DFT results

When COTi2 (space group I4_1/amd, #141) is calculated with HSE06 (remark: doubtful: it includes the strain energy of another functional's geometry), the formation energy per atom is -1.87 eV atom⁻¹.

When V_{La} (q = 0) (13-fold site) in GeLa3N (space group C2/m, #12) (30-atom supercell) is calculated with PBEsol, the DOS near E_F (about ±0.4 eV) is 0.622 states/eV per atom.

We ran r²SCAN on a (110)-oriented film of AlCa3Mg2 (~11 Å thick) and found that its work function Φ is 3.08 eV.

When In_{Ge} (site 2 of 2) in ordered Sn0.5Ge0.5Te (space group Pm, #6) (1 out of 8) is calculated with r2SCAN-L (remark: doubtful: it includes the strain energy of another functional's geometry), the substitutional energy is -0.50 eV.

We ran r²SCAN on AgAu3K4S8Zr2 (space group C2, #5) (remark: doubtful: it includes the strain energy of another functional's geometry) and found that its formation energy per atom is -1.11 eV atom⁻¹.

When the (100) surface of LaAu2ZnAl (space group I-4m2) (4.2 Å film) is calculated with r2SCAN+SOC, the DOS near E_F (about ±0.2 eV) is 1.100 states/eV per atom.

We ran r2SCAN+rVV10 on the (110) CoIn2Sc3 surface (space group P4/mmm, #123) (4.5 Å thick) and found that its work function Φ is 3.85 eV.

We ran r2SCAN+D3(BJ)-ATM on a sheet of NbSe2Cl2 (space group P-1) (1 layer) and found that its electron band mass is 1.38 m_e.

We ran revPBE0 on a neutral Zn vacancy in Mg4CdZnO6 (space group C2/m) (48-atom cell) and found that its calculated widest band gap in the vicinity of the Fermi level is 3.829 eV, its calculated HOMO-LUMO gap is 0.845 eV, its total spin moment m_s of the cell is 2 μ_B and its maximum atom-resolved spin moment is 0.420 μ_B.

When the (100) Nb5Ta4 surface (space group I4/mmm, #139) (4.9 Å thick) is calculated with PBEsol, the work function Φ is 3.79 eV.

When In4N3P (space group P6_3mc, #186) is calculated with MACE-MPA-0+D3(BJ) (machine-learned potential), the formation energy per atom is -0.03 eV atom⁻¹.

When Rb5CuSb2 (space group R-3m) is calculated with r²SCAN, the volume is 40.1 Å³ per atom.

When Ba2Li2S5Zr (space group C2/m, #12) is calculated with HISS+SOC, the calculated E_g is 2.30 eV.

When F6OSn4 (space group P2_12_12_1, #19) is calculated with SevenNet-l3i5 (machine-learned potential), the volume is 21.1 Å³ per atom.

When the (010) Br5Fr2Na3 surface (space group C2/m, #12) (7.0 Å thick) is calculated with PBEsol (remark: doubtful: the cell may not be fully relaxed), the surface formation energy is 0.22 J m⁻².

When Bi_{As} in AsCdPSi (space group I2_12_12_1, #24) (doped with 25% bismuth) is calculated with r²SCAN, the calculated widest band gap in the vicinity of the Fermi level is 1.063 eV and the calculated HOMO-LUMO gap is 1.063 eV.

We ran PET-OMat-S (machine-learned potential) on V_{N} (q = 0) (site 2 of 6) in Al5GaN6 (space group Amm2, #38) (48-atom supercell, elemental reference states) and found that its ΔE_f is 4.19 eV.

When Fe_{Al} in MoSi2-type AlAu2 (1 out of 9) is calculated with rev-vdW-DF2, the DOS near E_F (about ±0.4 eV) is 0.314 states/eV per atom, the spin polarisation near the Fermi level is -19.70 %, the total spin moment m_s of the cell is 3.403 μ_B and the maximum atom-resolved spin moment is 3.005 μ_B.

When the (11-20) BeS5Zn4 surface (space group R3m, #160) (5.6 Å thick) is calculated with HISS, the calculated minimum vertical band gap is 4.186 eV.

We ran MACE-MPA-0 (machine-learned potential) on β1-Ni3Si and found that its volume is 10.8 Å³ per atom.

We ran PBEsol on Zn_{Fe} in AlFeIrMn (space group R3m, #160) (1 out of 8) (remark: doubtful) and found that its DOS near E_F (about ±0.4 eV) is 0.663 states/eV per atom, its spin polarisation near the Fermi level is 1.27 %, its total spin moment m_s of the cell is 0.700 μ_B and its maximum atom-resolved spin moment is 2.889 μ_B.

We ran r²SCAN on ScO (space group R-3m) and found that its a-axis length is 3.292 angstrom, its unit-cell edge length c is 18.18 angstrom, its density ρ is 3.559 g/cm^3, its mean distance to the closest neighbouring atom is 2.061 angstrom and its closest atom–atom distance is 2.032 angstrom.

We ran r2SCAN-L on C4SiTa2Zr (space group P3m1, #156) (remark: doubtful: it includes the strain energy of another functional's geometry) and found that its formation energy per atom is -0.11 eV atom⁻¹.

When ordered Cd0.25Zn0.75Se0.5Te0.5 (space group Pmm2, #25) is calculated with HSE06, the calculated widest band gap in the vicinity of the Fermi level is 1.661 eV and the calculated HOMO-LUMO gap is 1.661 eV.

We ran r²SCAN on As4Ni3PdSr2 (space group P-4m2, #115) and found that its DOS near E_F (about ±0.4 eV) is 0.580 states/eV per atom.

When the (11-20) Ag3Ga3Mg surface (space group R-3m, #166) (8.3 Å thick) is calculated with r²SCAN, the surface formation energy is 0.79 J m⁻².

We ran TASK on ordered Cs0.5Rb1.5TlCl5 (space group Pmm2, #25) (remark: doubtful) and found that its harmonic mean of the directional hole effective masses is 2.242 m_e.

When Pb_{Bi} in BiIO3Te (space group P2_1/c, #14) (1 out of 4) is calculated with PBEsol (remark: doubtful: it includes the strain energy of another functional's geometry), the substitutional energy is 1.17 eV.

We ran HSE06 on Bi substituting for Te (site 2 of 2) in Cd5SeTe4 (space group I-4m2) (1 in 12) (remark: doubtful: it includes the strain energy of another functional's geometry) and found that its substitutional energy is 2.42 eV.

We ran r²SCAN on the (100) BaNiP2V surface (space group I-4m2, #119) (3.9 Å thick) and found that its maximum atom-resolved spin moment is 1.238 μ_B.

When Au2GaY3 (space group P4/mmm, #123) is calculated with PET-MAD-S 1.6 (machine-learned potential), the volume is 23.1 Å³ per atom.

We ran LDA on Cu2Pt3W (space group P4/mmm, #123) and found that its DOS near E_F (about ±0.2 eV) is 0.583 states/eV per atom.